| formula | system | theory | remark | segregation energy from a substitutional site in bulk Cu (negative if bound) [eV] |
|---|---|---|---|---|
| W at the Σ17 (410) symmetric tilt grain boundary ([001] tilt axis) in fcc Cu | solute swapped for a Cu atom 2.2 Å from the plane of the boundary, one per 0.79 nm² of boundary area | r2SCAN | this method missed its lab check | -0.23 |